When orthorhombic Pt2MoSi3 (Pmc21) is calculated with r2SCAN, the states at the Fermi level per eV per atom of its element (Mo 4d) is 0.40, the states at the Fermi level per eV per atom of its element (Pt 5d) is 0.11 and the states at the Fermi level per eV per atom of its element (Si 3p) is 0.11.
We ran r2SCAN on TiNb6Mo (Cmmm) and found that its states at the Fermi level per eV per atom of its element (Ti 3d) is 1.67, its states at the Fermi level per eV per atom of its element (Nb 4d) is 0.99 and its states at the Fermi level per eV per atom of its element (Mo 4d) is 0.63.
When tetragonal In3TaTi4 (I4/mmm) is calculated with r2SCAN, the states at the Fermi level per eV per atom of its element (Ti 3d) is 0.69, the states at the Fermi level per eV per atom of its element (Ta 5d) is 0.22, the states at the Fermi level per eV per atom of its element (In 5s) is 0.003 and the states at the Fermi level per eV per atom of its element (In 5p) is 0.071.
When tetragonal In2Y5Ge (I4/mcm) is calculated with r2SCAN, the states at the Fermi level per eV per atom of its element (Y 4d) is 1.00, the states at the Fermi level per eV per atom of its element (In 5s) is 0.015, the states at the Fermi level per eV per atom of its element (In 5p) is 0.25, the states at the Fermi level per eV per atom of its element (Ge 4s) is 0.005 and the states at the Fermi level per eV per atom of its element (Ge 4p) is 0.074.
When orthorhombic AlInSc3 (Cmcm) is calculated with r2SCAN, the states at the Fermi level per eV per atom of its element (Sc 3d) is 0.87, the states at the Fermi level per eV per atom of its element (In 5s) is 0.012, the states at the Fermi level per eV per atom of its element (In 5p) is 0.24 and the states at the Fermi level per eV per atom of its element (Al 3p) is 0.26.
When tetragonal CoMn2Si (I4/mmm) is calculated with r2SCAN, the states at the Fermi level per eV per atom of its element (Mn 3d) is 0.44, the states at the Fermi level per eV per atom of its element (Co 3d) is 0.12 and the states at the Fermi level per eV per atom of its element (Si 3p) is 0.12.
When hexagonal CuPt3Sc3Ge2 (P-62m) is calculated with r2SCAN, the states at the Fermi level per eV per atom of its element (Sc 3d) is 0.53, the states at the Fermi level per eV per atom of its element (Pt 5d) is 0.33, the states at the Fermi level per eV per atom of its element (Cu 3d) is 0.15, the states at the Fermi level per eV per atom of its element (Ge 4s) is 0.031 and the states at the Fermi level per eV per atom of its element (Ge 4p) is 0.19.
We ran r2SCAN on orthorhombic Zr4CO (Pnc2) and found that its states at the Fermi level per eV per atom of its element (Zr 4d) is 0.81, its states at the Fermi level per eV per atom of its element (C 2p) is 0.19 and its states at the Fermi level per eV per atom of its element (O 2p) is 0.074.
When rhombohedral ZnNi8Sc3 (R3m) is calculated with r2SCAN, the states at the Fermi level per eV per atom of its element (Sc 3d) is 0.37, the states at the Fermi level per eV per atom of its element (Ni 3d) is 0.65 and the states at the Fermi level per eV per atom of its element (Zn 3d) is 0.006.
When orthorhombic Zn2Cu3La (Cmmm) is calculated with r2SCAN, the states at the Fermi level per eV per atom of its element (La 5d) is 1.40, the states at the Fermi level per eV per atom of its element (La 4f) is 0.10, the states at the Fermi level per eV per atom of its element (Cu 3d) is 0.11 and the states at the Fermi level per eV per atom of its element (Zn 3d) is 0.011.
When triclinic Al12Ni7 (P-1) is calculated with r2SCAN, the states at the Fermi level per eV per atom of its element (Ni 3d) is 0.26 and the states at the Fermi level per eV per atom of its element (Al 3p) is 0.17.
When Ta3Se4 (P63/m) is calculated with r2SCAN, the states at the Fermi level per eV per atom of its element (Ta 5d) is 0.75 and the states at the Fermi level per eV per atom of its element (Se 4p) is 0.15.